First-principles data

Crystal & Space group & Case & Functional & Remark & Substitution energy E_sub [eV] \\
\hline
InGa5N2As4 & Pm, monoclinic & Bi substituting for As (site 3 of 4), 1 in 8 & DFT (LDA) & doubtful: it includes the strain energy of another functional's geometry & 1.3 \\
Fe13Ge3 & Pm-3m, cubic & Os substituting for Fe (site 2 of 4), 1 in 26 & DFT-r2SCAN & - & 0.8 \\
Rh & Fm-3m, cubic & Mo substitutional, 1 in 27 & r²SCAN+rVV10 & - & -1.3 \\
Zr3N4 & R-3m, rhombohedral & C substituting for N (3-fold site), 1 in 28 & SevenNet-0+D3(BJ) (machine-learned potential) & - & 2.1 \\
Sc2Ag3 & I4/mmm, tetragonal & Cu substituting for Ag (next to 9 Ag and 5 Sc), 1 in 15 & DFT-HSE06 & - & 0.1 \\
V2CrS4Se2 & P3m1 & Br substituting for Se (site 2 of 2), 1 in 8 & r²SCAN+rVV10 & doubtful: the cells may be in different spin or electronic states, so their differences needn't come from the stated change & -0.6 \\
MgB7 & C2/m & Te substituting for Mg (12-fold site), 1 in 8 & DFT-PBEsol & - & 7.6 \\
VMo & Pm-3m, cubic & Hf substituting for vanadium, 1 in 16 & DFT-r2SCAN & - & 0.9 \\
In5NAs3Sb & R3m & Te substituting for Sb, 1 in 4 & r²SCAN+SOC & doubtful: it includes the strain energy of another functional's geometry & -0.5 \\
MgZr2N3 & Pnma, orthorhombic & Cd substituting for Mg, 1 in 8 & PET-OMat-S (machine-learned potential) & - & 3.3 \\
HfRuPtSi2 & I-4m2, tetragonal & Co substituting for Pt, 1 in 5 & DFT-PBEsol & - & 0.1 \\
Cd2ZnTe3 & Cc, monoclinic & I substituting for Te (site 2 of 3), 1 in 18 & DFT-HSE06 & doubtful: it includes the strain energy of another functional's geometry & 1.4 \\
Ra2ScWO6 & Fm-3m, cubic & Nb substituting for W, 1 in 4 & DFT-PBEsol & - & -2.3 \\
chalcopyrite ZnGeSb2 & I-42d, tetragonal & Sn substituting for Sb, 1 in 16 & DFT-PBEsol & - & 0.3 \\
Ba3Ga3Si2NbO14 & P321, trigonal & Ge substituting for Si, 1 in 4 & r²SCAN+rVV10 & - & 3.8 \\
CuHg2AlTe4 & Pmn21 & Sn substituting for Al, 1 in 4 & DFT-PBEsol & doubtful & 1.1 \\
BaPtGe3 & I4mm, tetragonal & Ga substituting for Ge (5-fold site), 1 in 15 & DFT-PBEsol & - & 0.0 \\
chalcopyrite CuBSe2 & - & Hf substituting for Cu, 1 in 8 & DFT (LDA) & doubtful: it includes the strain energy of another functional's geometry & 2.7 \\
pyrite-type PbO2 & Pa-3 & Pt substituting for Pb, 1 in 8 & DFT-r2SCAN & - & 1.2 \\
alpha-YAl3 & - & Si substituting for Al, 1 in 18 & rev-vdW-DF2 & doubtful: it includes the strain energy of another functional's geometry & 0.0 \\
Ti2Ni2Cu2InAl & P-4m2 & Ta substituting for Ti (14-fold site), 1 in 8 & DFT-r2SCAN & - & 0.7 \\
cinnabar-type CdTe & - & Bi substituting for Cd, 1 in 12 & MS-B86bl & doubtful: it includes the strain energy of another functional's geometry & 1.8 \\
MgHg3Te4 & P-43m, cubic & Ga substituting for Hg, 1 in 12 & SG4 & doubtful & -0.1 \\
TaMoN & P4/nmm, tetragonal & Re substituting for Ta, 1 in 8 & SevenNet-0 (machine-learned potential) & - & 3.1 \\